Calculated properties

intermetallic Y₃Pd₂Zn (space group P3̄m1) was studied in DFT (PBEsol) (remark: without LO-TO splitting), where its highest zone-center phonon frequency equals 168 cm⁻¹. Within PET-OMat-S (machine-learned potential), intermetallic Mg₆ZnIn₂ (space group P6̄2m) (remark: without LO-TO splitting) is found to have a highest zone-center phonon frequency of 237 cm⁻¹. intermetallic Hf₂ZrCo₃ (space group P4/mmm) was studied in PET-OMat-S (machine-learned potential) (remark: without LO-TO splitting), where its highest zone-center phonon frequency equals 198 cm⁻¹. Within DFT (PBEsol), IrRhZnSi (space group F-43m) (remark: without LO-TO splitting) is found to have a highest zone-center phonon frequency of 260 cm⁻¹. Within PET-OMat-S (machine-learned potential), intermetallic Ru₅PdGa₆ (space group Immm) (remark: without LO-TO splitting) is found to have a highest zone-center phonon frequency of 232 cm⁻¹. intermetallic Ti₅Ru (space group P6₃/mmc) was studied in DFT (PBEsol) (remark: without LO-TO splitting), where its highest zone-center phonon frequency equals 377 cm⁻¹. intermetallic YTiNbIr₂ (space group I4̄m2) was studied in DFT (PBEsol) (remark: without LO-TO splitting), where its highest zone-center phonon frequency equals 288 cm⁻¹. cesium palladium bromide (CsPdBr₃) (space group C2/c) was studied in PET-OMAD-S (machine-learned potential) (remark: without LO-TO splitting), where its highest zone-center phonon frequency equals 260 cm⁻¹. Within DFT (PBEsol), intermetallic Co₃Ag (space group P6̄m2) (remark: without LO-TO splitting) is found to have a highest zone-center phonon frequency of 307 cm⁻¹. intermetallic Ir₄Co (space group R3̄m) was studied in DFT (PBEsol) (remark: without LO-TO splitting), where its highest zone-center phonon frequency equals 275 cm⁻¹. Within DFT (PBEsol), intermetallic LaYAuZn (space group P4mm) (remark: without LO-TO splitting) is found to have a highest zone-center phonon frequency of 143 cm⁻¹. Within DFT (PBEsol), SrRhAs (space group P213) (remark: without LO-TO splitting) is found to have a highest zone-center phonon frequency of 286 cm⁻¹. Within PET-MAD-S 1.6 (machine-learned potential), V₄AuAsN₂ (space group P6̄m2) (remark: without LO-TO splitting) is found to have a highest zone-center phonon frequency of 587 cm⁻¹. Within DFT (PBEsol), intermetallic NiAuSnBi (space group P3m1) (remark: without LO-TO splitting) is found to have a highest zone-center phonon frequency of 202 cm⁻¹. Sr₂Ti₂AsSbOF₂ (space group I4mm) was studied in DFT (PBEsol) (remark: without LO-TO splitting), where its highest zone-center phonon frequency equals 520 cm⁻¹. intermetallic PtCu₂Al₂ (space group P3m1) was studied in MACE-MPA-0 (machine-learned potential) (remark: without LO-TO splitting), where its highest zone-center phonon frequency equals 341 cm⁻¹. intermetallic TaPd₆Cu₅ (space group Cmmm) was studied in PET-OMAD-S (machine-learned potential) (remark: without LO-TO splitting), where its highest zone-center phonon frequency equals 223 cm⁻¹. Ag5Cu2 (space group R-3m) was studied in EAM (force field) (remark: without LO-TO splitting), where its highest zone-center phonon frequency equals 231 cm⁻¹. Within DFT (PBEsol), Ca2Ni3CuSi2 (space group P3m1) (remark: without LO-TO splitting) is found to have a highest zone-center phonon frequency of 385 cm⁻¹. Within MACE-MPA-0 (machine-learned potential), Pd4AgO8 (space group C2/m) (remark: without LO-TO splitting) is found to have a highest zone-center phonon frequency of 505 cm⁻¹. Within SevenNet-0 (machine-learned potential), intermetallic CaLaPdAu (space group F4̄3m) (remark: without LO-TO splitting) is found to have a highest zone-center phonon frequency of 146 cm⁻¹. ZrRuCoGa (space group F-43m) was studied in PET-OMat-S (machine-learned potential) (remark: without LO-TO splitting), where its highest zone-center phonon frequency equals 216 cm⁻¹. Within PET-OMAD-S (machine-learned potential), Ag5Se2S (space group Imm2) (remark: without LO-TO splitting) is found to have a highest zone-center phonon frequency of 244 cm⁻¹. LaTaN₂O (space group Pbcm) was studied in SevenNet-l3i5 (machine-learned potential) (remark: without LO-TO splitting), where its highest zone-center phonon frequency equals 844 cm⁻¹.